[DFT-HSE06] CdFrP [P4/nmm], (100) slab, 15.7 Å thick film: calculated minimum direct band gap = 0.735 eV